Calculated properties

According to rev-vdW-DF2, solid Al(C9H21Si2)3 (C9H21Si2 has SMILES C[Si](C)(C)C=C[CH-][Si](C)(C)C) (molecular crystal, space group P-1, 2 formula units per primitive cell) has an average Al–C bond length of 1.977 Å, a min. intermol. H-H dist. of 2.14 Å, an intermolecular d$_{min}$(C···H) of 2.87 Å and a min. intermol. C-C dist. of 3.70 Å.
According to DFT (r2SCAN), a substitutional chlorine impurity (Cl_O) in low-density (5.24 g cm⁻³) amorphous InGaZnO$_4$ (site: O, original coordination: 2 Zn (2.02, 2.04 Å) + 2 In (2.22, 2.23 Å), Fermi level: CBM, reference states: ½Cl$_2$ and ½O$_2$) (remark: a learned potential made the glass; not checked against measurements; one site in one model) has an energy of formation for charge state +1 of 0.78 eV.
According to rev-vdW-DF2, atomic C adsorbed on Si-terminated PtSi(011) (axes b < a < c) has a d$_{min}$(C–Si), adsorbate C to surface Si of 1.82 Å and a d$_{min}$(C–Pt), adsorbate C to surface Pt of 2.29 Å.
According to HISS + transition-state theory with a kT/h prefactor, near-interfacial V_O in an amorphous Al$_2$O$_3$/In$_3$GaZn$_2$O$_8$ bilayer, both layers amorphous (5.2 Å into the amorphous Al2O3 from interface 1, total charge +1, reaction: H in the O vacancy → the vacancy + H on a nearby anion) (remark: one path at one site in one model; may include a change elsewhere in the stack; not checked against measurements) has a log10 of the ZPE-corrected forward rate constant in s⁻¹ at 125 °C of -34.8, a log10 of the ZPE-corrected forward rate constant in s⁻¹ at 400 °C of -15.1, a log10(k$_{rev}$/s⁻¹) with zero-point energy correction at 125 °C of -4.0 and a log10(k$_{rev}$/s⁻¹) with zero-point energy correction at 400 °C of 3.1.